Computed values

Within PBEsol, a (100)-oriented As2CoFe surface (Pmn21) (8.5 Å film) (remark: doubtful) is found to have a nearest-neighbor distance averaged over all atoms of 2.265 Å, a slab thickness between the outermost nuclei of 6.936 Å and a shortest interatomic distance of 2.227 Å.

A15 Nb3Sb was studied in PBEsol, where its electronic density of states near the Fermi level (within about 0.4 eV) equals 0.724 states/eV per atom.

Within PBEsol, Al3GaIn2P6 (Cm) is found to have a Vickers hardness predicted by an empirical model of 6.248 GPa, a longitudinal sound speed in the polycrystalline material of 6.133 km s⁻¹, a polycrystalline shear wave velocity of 3.402 km s⁻¹ and a θ_D from elastic constants of 403.2 K.

C2Ge2SiSn3 (Cmm2) was studied in optB88-vdW, where its enthalpy of formation equals 0.62 eV per atom.